Computed values

ZrVO4F (C2/m), n-type conduction / HSE06 with spin–orbit coupling / maximum PF/τ at 300 K 5.8 ×10¹⁰ W/(m K² s) / maximum PF/τ at 600 K 15 ×10¹⁰ W/(m K² s) / maximum PF/τ at 900 K 21 ×10¹⁰ W/(m K² s)
SrMgCr(PO4)2 (P-1), evaluated at temperature T = 600 K / r2SCAN+U / κ_lat 1.3 W/(m K) / κ_lat without phonon-isotope scattering 1.3 W/(m K) / lattice thermal conductivity at a crystallite size of 100 nm 1.2 W/(m K) / thermal diffusivity α (lattice only) 0.42 mm²/s / CV 3.06 MJ/(m³ K) / heat-capacity-weighted phonon–phonon linewidth in per cent of frequency 7.5
Ba2La2Cu2Ti2O11 (P4/mmm) / r²SCAN (remark: has imaginary modes) / lowest phonon frequency ω_min (imaginary shown as negative) -98 cm-1 / highest phonon frequency ω_max 805 cm-1
RhCu8 (I4/mmm) / r²SCAN / λ 0.13 / share of the total EPC constant due to the three lowest-frequency phonon branches 25 % / superconducting transition temperature 0.00 K / Tc^aniso 0.00 K / phonon-enhanced Sommerfeld coefficient 9.4 mJ/(K² mol of formula units) / electronic density of states N(EF) for both spin directions 0.39 per eV per atom
YbMgGa4 (P-6m2), electrons / r2SCAN with spin–orbit coupling (remark: The undoped crystal's own electrons and holes change the coefficient by 10 μV/K or more up to 10²¹ per cm³ at 300 K, up to 10²¹ at 600 K and up to 10²¹ at 900 K, and the second set's often at heavier doping and lower temperature too. Those values hang on the overlap, and on giving electrons and holes the same relaxation time. r2SCAN can close a real gap. HSE06 gives these bands no gap) / thermoelectric power at 900 K and a carrier density of 1e+18 cm⁻³ -64 μV/K / thermoelectric power at 900 K and a carrier density of 1e+19 cm⁻³ -63 μV/K / thermoelectric power at 900 K and a carrier density of 1e+20 cm⁻³ -63 μV/K / thermoelectric power at 900 K and a carrier density of 1e+21 cm⁻³ -57 μV/K
chalcopyrite BeSiAs2 (I-42d) / r²SCAN / hole–LO-phonon Fröhlich coupling αh 0.105 / binding energy of the hole polaron 5.6 meV / hole polaron effective mass 0.38 m_0 / ⟨ħω_LO⟩ 53 meV
Ge3Sb4O12 (I-43d) / r²SCAN / square of the largest thickness-shear coupling factor k 0.2 % / highest transverse thin-film piezoelectric coefficient e31,f 0.08 C m⁻² / maximum energy harvesting figure of merit 0.1 GPa
Ba3VO5 (I4/mcm) / r2SCAN+U / magnetic moment 0.00 Bohr magnetons per atom
NiRhTaO6 (P42nm), evaluated at temperature T = 600 K / r2SCAN+U / κ_lat 3.1 W/(m K) / κ_lat without phonon-isotope scattering 3.1 W/(m K) / lattice thermal conductivity at a crystallite size of 100 nm 2.4 W/(m K) / thermal diffusivity α (lattice only) 0.87 mm²/s / CV 3.54 MJ/(m³ K) / heat-capacity-weighted phonon–phonon linewidth in per cent of frequency 4.9
Gd3ScO6 (Cmc21) / r²SCAN (remark: without LO-TO splitting) / highest optical phonon frequency at Γ 642 cm-1
GaAl2Sb3 (Cc), evaluated at temperature T = 300 K / r2SCAN+rVV10 / third-order anharmonic force in classically sampled thermal configurations as a percent of the harmonic force 17 / % of heat-carrying phonon scattering from 4ph processes 18
Ca2Te2O7 (Cm) / r²SCAN / high-frequency dielectric constant 3.70 / vibrational part of the static dielectric constant 15.5 / n 1.92 / n_max − n_min 0.214 / reflectance in the transparent region below the gap 0.100 / αe 18.0 Å³ per formula unit
pyrochlore Cd2Ta2O7 / r²SCAN / ΔHf -2.50 eV atom⁻¹
Ba2Sb2O2Se3 (C2/m) / r2SCAN+rVV10 / computed minimum vertical band gap in the presence of SOC 1.11 eV
WTe2 (R3m) / HSE06 with spin–orbit coupling / 600 K thermoelectric power (TEP) without doping -86 μV/K / 900 K thermoelectric power (TEP) without doping -102 μV/K
Mn3Fe2Ge3O12 garnet, evaluated at temperature T = 300 K / r2SCAN+U / κ_lat 1.5 W/(m K) / κ_lat without phonon-isotope scattering 1.6 W/(m K) / lattice thermal conductivity at a crystallite size of 100 nm 1.5 W/(m K) / thermal diffusivity α (lattice only) 0.52 mm²/s / CV 2.86 MJ/(m³ K) / heat-capacity-weighted phonon–phonon linewidth in per cent of frequency 7.4